Computed values

monoclinic HfO$_{2}$ [P2$_{1}$/c, monoclinic], arsenic dopant on a hafnium site, net magnetization 0 μB (q = +1), 1 μB (q = 0); r2SCAN + one-dimensional multiphonon theory with HSE06 coupling (remark: one charge is never the lowest (negative U); the host also self-traps holes; such values missed their lab check badly, and real capture can be far faster); σ$_{p}$ (direct multiphonon, 300 K, q = 0): 2.1e-16 cm²